bare ruthenium(0001), tris(acetylacetonato)ruthenium adsorbed on a full inhibitor layer of (dimethylamino)trimethylsilane (bound by SiMe3(NMe2) → SiC5H14N* + ½ H2; 1.9 per nm²), 1.57 nm² surface unit cell by transition-state theory on optB88-vdW//r2SCAN+rVV10 (remark: not checked against measurements; with estimated vibrations) => Arrhenius activation energy of molecular desorption at 250 °C 1.09 eV, log10 of the molecular desorption rate constant in s⁻¹ at 150 °C 6.5, log10 of the molecular desorption rate constant in s⁻¹ at 250 °C 9.0, log10 of the molecular desorption rate constant in s⁻¹ at 350 °C 10.7
β-phase Si$_3$N$_4$(0001) covered by 6.0 OH and 6.0 NH per nm², trimethoxy(propyl)silane adsorbed, 1.50 nm² surface unit cell by transition-state theory on HSE06-D3(BJ)//r2SCAN+rVV10 (remark: not checked against measurements; the slab has a lower form) => Arrhenius activation energy of molecular desorption at 250 °C 0.94 eV, log10 of the molecular desorption rate constant in s⁻¹ at 150 °C 8.2, log10 of the molecular desorption rate constant in s⁻¹ at 250 °C 10.4, log10 of the molecular desorption rate constant in s⁻¹ at 350 °C 11.8, log10 of the molecular desorption rate constant in s⁻¹ at 450 °C 12.8
bare tungsten(110), HfCl4 adsorbed on a full inhibitor layer of butylsilane (bound by SiH3(nBu) → SiC4H11* + ½ H2; 4.7 per nm²), less one molecule per cell,, 1.48 nm² surface unit cell by transition-state theory on r2SCAN+rVV10 (remark: not checked against measurements; the reference layer relaxed to a lower form; with estimated vibrations) => Arrhenius activation energy of molecular desorption at 250 °C 0.53 eV, log10(A$_{des}$ / s⁻¹) for molecular desorption at 250 °C 16.5, log10 of the molecular desorption rate constant in s⁻¹ at 150 °C 10.1, log10 of the molecular desorption rate constant in s⁻¹ at 250 °C 11.3, log10 of the molecular desorption rate constant in s⁻¹ at 350 °C 12.1
pristine tetragonal W$_2$N(001) adopting the β-Mo$_2$N structure, tetrakis(dimethylamido)hafnium adsorbed, 1.46 nm² surface unit cell by transition-state theory on optB88-vdW//r2SCAN+rVV10 (remark: not checked against measurements; its electronic state is in doubt; the slab has a lower form) => Arrhenius activation energy of molecular desorption at 250 °C 4.05 eV, log10 of the molecular desorption rate constant in s⁻¹ at 150 °C -23.7, log10 of the molecular desorption rate constant in s⁻¹ at 250 °C -14.4, log10 of the molecular desorption rate constant in s⁻¹ at 350 °C -8.2, log10 of the molecular desorption rate constant in s⁻¹ at 450 °C -3.7